{"formula": "amorphous SiO2 with 4.1 × 10¹⁴ OH groups/cm²", "case": "reaction (O)2AlCl* + H2O → (O)2Al(OH)* + HCl (co-reactant's ligand exchange; following O-H* + AlCl3 → O-AlCl2* + HCl and then O-H* + O-AlCl2* → (O)2AlCl* + HCl; the grafted Al is bonded to two O and one OH of the surface), calculated in a cell of 1.45 square nanometers", "xc": "HSE06-D3(BJ)//r2SCAN+rVV10 with a ωB97M-V cluster correction", "remark": "not checked against measurements; one patch of a glass that a learned potential made", "final-state energy with the by-product desorbed, referenced to the isolated reactants [eV]": 0.51, "reaction energy from isolated reactants to adsorbed products (before desorption) [eV]": 0.25, "energy of desorption of the volatile reaction product [eV]": 0.26}